Simulation summary

DD-RSH-CAM gives interstitial Ta in Ga3AlP4 (P-43m) (an ordered alloy) a minimum Ta–P interatomic distance in charge state +4 of 2.39 Å, a minimum Ta–Ga interatomic distance in charge state +2 of 2.62 Å, a minimum Ta–Ga interatomic distance in charge state +1 of 2.57 Å, a minimum Ta–Ga interatomic distance in charge state 0 of 2.56 Å and a minimum Ta–Ga interatomic distance in charge state -1 of 2.55 Å.